Calculated properties

gas-phase dissociation MoCp(CO)⁺ → MoCp⁺ + CO by ωB97M-V//ωB97X-D3(BJ) (remark: not checked against measurements) -> dissociation energy at 0 K 1.43 eV
FeSi-type ZrSb, relaxed using the r2SCAN functional by r²SCAN + SOC + Boltzmann transport with a constant relaxation time (remark: the same calculation in r2SCAN missed its lab check on Hall coefficients for a constant mean free path; the mean Hall coefficient's sign depends on the scattering that is assumed) -> low-field Hall coefficient R$_0$ at T = 295 K -1.06 ×10⁻¹⁰ m³/C
amorphous In-Ga-Zn oxide (In:Ga:Zn = 3:1:2), O atom (bonded to 2 In and 1 Zn at 1.95 to 2.08 Å), defect-free, quenched sample 7 by HSE06 on r²SCAN geometries (remark: such values missed their lab check; a learned potential made the glass) -> electric quadrupole coupling constant C_Q of the O-17 nucleus 3.49 MHz
Al$_3$Lu (space group Pm$\bar{3}$m), exchange of a host Al atom with a neighboring Al vacancy, jump vector (0.5, 0, 0.5) in fractional coordinates, jump length 2.94 Å by LAK + a wind-force scattering model (remark: the same calculation in r2SCAN missed its lab check; its sign is often wrong in transition metals) -> K (= Z*$_w$·ρ, j ∥ jump direction, negative along the electron flow) -105 μΩ·cm
one Ne atom on free-standing monolayer 1H-MoS2 with O in place of one S of the upper face by RPBE-D3(0) on r²SCAN+rVV10 geometries (remark: r2SCAN+rVV10 missed its lab check on the few such cases measured; bonds of the sheet break open; new bonds form within the sheet; partly strain, at r2SCAN+rVV10's lattice constant) -> ΔE (free gas → permeation TS) 8.72 eV
diamond-cubic germanium, interstitial H atom, q = +1 by HSE06 hybrid DFT -> H-Ge bond length (2 nearest Ge atoms) 1.66 Å, distance from H to each of its 3rd to 8th closest Ge neighbors 3.19 Å
a-SiO$_2$ with a surface OH coverage of 4.1 per nm², reaction O-H* + HfCp(NMe2)3 → O-Hf(C5H5)(NMe2)2* + HNMe2 (HfCp(NMe2)3 = (cyclopentadienyl)tris(dimethylamido)hafnium) at a full inhibitor layer of butyltrihydroxysilane (bound by Si(nBu)(OH)3 + H* → SiC4H11O2* + H2O; 2.8 per nm²), 1.45 nm² supercell, gas pressure 10 Pa by transition-state theory on ωB97M-V//r²SCAN+rVV10 (remark: not checked against measurements; an unconfirmed saddle; one patch of a glass that a learned potential made; the separated products may be too high; the slab has a lower form; with estimated vibrations) -> log10(net TOF / s⁻¹) at 150 °C, without competing reactions -5.8, log10(net TOF / s⁻¹) at 250 °C, without competing reactions -5.7, log10(net TOF / s⁻¹) at 350 °C, without competing reactions -5.6
clean TiN(100), reaction RuO4 → RuO3* + O* at a full inhibitor layer of benzotriazole (bound by benzotriazole → C6H4N3* + ½ H2; 5.0 per nm²), lateral cell area: 1.78 nm² by rev-vdW-DF2//r²SCAN+rVV10 (remark: not checked against measurements; the top may be a constrained point on the way into the layer) -> transition-state energy relative to the separated reactants 2.47 eV, shift of the transition-state energy by the inhibitor, inhibited less uninhibited surface, each at its best site 8.09 eV
hydroxylated monoclinic HfO$_2$($\bar{1}$11) surface (2.3 terminal OH/nm², 2.3 bridging OH/nm²), C atom (bonded to 3 H and C; one of 3 alike) of intact adsorbed AlEt3, coverage = 0.76/nm2 by r²SCAN ΔSCF on r²SCAN+rVV10 geometries (remark: its lab check passed, but had no case like this; a bond of the surface opens) -> C 1s core-level binding energy (CLBE, from the surface's pre-adsorption vacuum level, aligned to one measured peak) 289.29 eV
tetragonal (P42/nmc) ZrO2 with Ba on 6.25% of the cation sites and Mo on 6.25% of the cation sites, stress-free, one quasi-random Zr28Ba2Mo2O64 cell by r2SCAN meta-GGA (remark: the same calculation in r2SCAN+rVV10 missed its lab check; the tetragonal cell is distorted, and is tetragonal only on average) -> mean static relative permittivity at constant strain 41.6, smallest principal component of the clamped static dielectric tensor 24.6, intermediate principal value of the clamped static dielectric tensor 44.4, largest principal static dielectric constant at fixed strain 55.9
single Ru adatom on Co(0001) with Pb in a quarter of its top layer by r²SCAN+rVV10 (remark: not checked against measurements; the adatom is metastable, as it's lower once it enters or rearranges the surface; the added element's arrangement is assumed) -> lowest hopping diffusion barrier 0.940 eV, E$_a$ (exchange mechanism, adatom with surface atom) 1.151 eV
GaEt3 adsorbed on Mo(110), with half a layer of O in threefold hollows (2×1), non-dissociative adsorption, θ = 0.89 nm⁻² by rev-vdW-DF2 (remark: at best metastable, as a reacted form is lower in r2SCAN+rVV10) -> length of the shortest adsorbate-to-surface Ga-O bond 2.24 Å
gaseous BF3(py), py: pyridine by PBE0-D3(BJ) -> permanent dipole moment 8.12 D, highest occupied molecular orbital eigenvalue, ε$_{HOMO}$ -8.93 eV, theoretical energy difference between the LUMO and the HOMO 6.58 eV, ZPE 274.8 kJ mol⁻¹, S°(298 K) 388 J/(mol K), strongest IR band position (harmonic) 899 cm-1
gaseous W(OSiF(OSiH3)2)Cl4 by ωB97X-D3(BJ) -> permanent dipole moment 2.25 D
4H-silicon carbide (space group P6$_3$mc), Cl-for-C substitution paired with an interstitial H atom, lowest-energy configuration for each charge state by DD-r²SCAN (remark: not checked against measurements) -> minimum principal component of the elastic dipole tensor, charge state +2, Fermi level at the valence band maximum (positive for expansion) 13.1 eV, intermediate principal component of the defect elastic dipole in charge state +2, Fermi energy at the valence-band maximum, positive for a defect that expands the host 21.6 eV, maximum eigenvalue of the elastic dipole tensor P$_{ij}$ for q = +2 and E$_F$ = E$_{VBM}$ (positive = expansive) 22.9 eV
Ta(NMe2)5 adsorbed on bare Rh(111), non-dissociative adsorption, θ = 1.01 nm⁻² by r²SCAN+rVV10 (remark: at best metastable, as a reacted form is lower in r2SCAN+rVV10) -> net charge of the adsorbed species by Bader partitioning 0.09 e, change in work function on adsorption (ΔΦ) -1.93 eV
the aqueous cleavage of the Si-N bond of SiF3-N(SiH3)2 (a cluster model of silicon nitride) by HO2⁻ (keeping its O-O bond), 3 further explicit waters, etchant at 1 mol/L, associative path by ωB97M-V/C-PCM//B3LYP-D4 (remark: this method missed its lab check) -> Gibbs free energy of the fourth transition state (Si-N bond cleavage) relative to the separated reactants at 25 °C -51.0 kJ mol⁻¹, relative Gibbs energy of the post-reaction complex (25 °C, separated reactants as zero) -86.1 kJ mol⁻¹
Pt(110) + 2.3 Cl/nm² (adsorbed on the bare surface), lateral cell area of 0.87 nm² by RPBE//r²SCAN+rVV10 (remark: its electronic state is in doubt; r2SCAN+rVV10 missed its lab check on level shifts; r2SCAN+rVV10's magnetism here may be an artefact) -> work function 5.33 eV, Δφ vs. the unmodified surface 0.21 eV
monoclinic zirconium dioxide (space group P2$_1$/c), S-for-O substitution, O site with Zr coordination number 3 and average bond distance 2.09 Å, supercell moment 0 μB for charge +6, 1 μB for charge +5, metastable atomic arrangement for charge +5 by r2SCAN meta-GGA (remark: it has rearranged away from the named sites; one charge is never the lowest (negative U); an unsure charge correction; the host also self-traps holes; such barriers missed their lab check, and real ones can be far lower) -> classical barrier to hole trapping by the defect in charge state +5, from configuration-coordinate curves 1.56 eV
amorphous indium zinc oxide with an atomic In:Zn ratio of 1:5, O atom (bonded to 1 In and 4 Zn; 2.63 Å from the defect) at interstitial H (charge -1; as H on metal; nearest metals Zn at 1.6 Å, Zn at 1.7 Å, Zn at 2.7 Å, Zn at 2.8 Å and In at 2.8 Å) by r2SCAN meta-GGA (remark: such values missed their lab check; a learned potential made the glass; usually not the lowest form at this charge) -> electric quadrupole coupling constant C_Q of the O-17 nucleus -1.82 MHz, η$_Q$ 0.43
Na + I system (two neutral atoms in free space), lowest state found, head-on (180° c.m. scattering), c.m. energies by scalar-relativistic ωB97M-V (remark: not checked against measurements) -> r$_{min}$(E = 1000 eV) 0.521 Å, r$_{min}$(E = 3000 eV) 0.348 Å
bare monoclinic WO3(001), ordered monolayer of the thiol C11H24OS (R-SH → RS* + H*, R = 11-hydroxyundecyl, H* on a surface anion), 1.84 molecules per nm², 1 per cell by rev-vdW-DF2 (remark: this kind of calculation missed its lab check; such tilts were far too large; protons moved, so the layer isn't quite the equation's product) -> tilt angle of the tails relative to the surface normal 70 degrees
(0001) face of beta-Si$_3$N$_4$ bearing 6.0 NH$_2$ and 6.0 NH species per square nanometre, surface N atom (bonded to 2 Si, and to Hf of the adsorbate; 1.4 Å below the adsorbate-free surface's top heavy atom) beside the adsorbed product of the step N-HfCl(NH2)2* + NH3 → N-Hf(NH2)3* + HCl (earlier: HfCl4 binds at N-H and loses Cl as HCl, then NH3 replaces the grafted group's Cl with NH2, releasing HCl (twice)), coverage = 0.67/nm2 by r²SCAN on r²SCAN+rVV10 geometries (remark: the product may have lower forms) -> N Bader charge (ground state) -2.17 e, atoms-in-molecules (AIM) charge on N with the core vacancy present and its charge counted -1.64 e
gas-phase dissociation GaMe(OH)⁺ → GaMe⁺ + OH by ωB97M-V//ωB97X-D3(BJ) (remark: not checked against measurements) -> dissociation energy at 0 K 3.96 eV
nickel monoaluminide (space group Pm$\bar{3}$m), freestanding 1.29-nm-thick (100)-oriented thin film, 9 atomic layers thick, Al-terminated top and bottom, top side covered with 6.1 ordered Cl adatoms per nm² by PBEsol on rescaled r²SCAN geometries (remark: this method missed its lab check on elements' work functions) -> average work function of the top and bottom surfaces 4.23 eV
gas-phase dissociative electron attachment e⁻ + Si(CH2Ph)Cl3 → SiCl3⁻ + CH2Ph by B2GP-PLYP-D3(BJ)//ωB97X-D3(BJ) (remark: not checked against measurements; spin-contaminated) -> thermochemical threshold at 0 K 0.74 eV
subsurface interstitial Si under the Al/Sc-terminated Al3Sc(111) surface, 1.1 Si atoms/nm², most stable site 2.15 to 4.3 Å deep by rev-vdW-DF2 (remark: this method missed its lab check on pure metals; a host atom moved far off its site; metastable, as a structure with a displaced host atom lies over 1 eV lower) -> absorption energy (Si taken from solid Si, negative if exothermic) 2.01 eV, energy relative to the adsorbed state Si* 2.25 eV
amorphous InGaZnO_x (In/Ga/Zn molar ratio 2/1/1), O atom (bonded to 1 Ga and 2 Zn; to 1 Ga and 3 Zn without the defect; 2.71 Å from the defect) at an O vacancy holding one H (charge +1; as H on metal; the missing O was bonded to 1 Ga and 2 Zn; nearest metals Ga at 1.9 Å, Zn at 2.0 Å, Zn at 2.8 Å, Zn at 3.0 Å and Zn at 3.3 Å) by HSE06 on r²SCAN geometries (remark: such values missed their lab check; a learned potential made the glass) -> electric quadrupole coupling constant C_Q of the O-17 nucleus 5.71 MHz
C$_2$H$_6$* → 2 CH$_3$* on the Si-terminated (112) surface of tetragonal MoSi$_2$ by harmonic transition-state theory on optB88-vdW//rev-vdW-DF2 (remark: the same calculation in rev-vdW-DF2 missed its lab check on barriers) -> log10(k$_f$/s⁻¹) at 200 °C -9.3, log10(k$_f$/s⁻¹) at 300 °C -5.5, log10(k$_f$/s⁻¹) at 400 °C -2.8, log10 of the backward rate constant in site⁻¹ s⁻¹ at 300 °C and unit coverages -15.6, log10 γ at 300 °C, γ = reaction probability per gas-surface collision -17.0
W + Pt system (two neutral atoms in free space), interaction energy as a fraction of the bare internuclear repulsion, lowest state identified by scalar-relativistic r²SCAN (remark: not checked against measurements; lacks spin-orbit coupling, which matters here) -> ratio of the interatomic potential to the unscreened nuclear Coulomb repulsion at 1.8 Å 2.24e-05, ratio of the interatomic potential to the unscreened nuclear Coulomb repulsion at 2 Å -7.27e-05, ratio of the interatomic potential to the unscreened nuclear Coulomb repulsion at 2.2 Å -0.000107
gas-phase dissociative electron attachment e⁻ + WF5(NHMe) → WF5⁻ + NHMe by ωB97M-V//ωB97X-D3(BJ) (remark: not checked against measurements) -> thermochemical threshold at 0 K 0.78 eV
an N vacancy near the interface of Si3N4 on the polar faces of Al0.25Ga0.75N, 3.4 Å into the amorphous Si3N4 from interface 1, the metal face, (0001), of Al0.25Ga0.75N against Si3N4, at a site bonded to 3 Si by HISS (remark: one site in one model; includes a wider rearrangement of the stack; the same calculation in HSE06 missed its lab check) -> thermodynamic charge transition level ε(+1/0) referenced to the Al$_{0.25}$Ga$_{0.75}$N valence band maximum 3.25 eV, thermodynamic charge transition level ε(0/-1) referenced to the Al$_{0.25}$Ga$_{0.75}$N valence band maximum 3.55 eV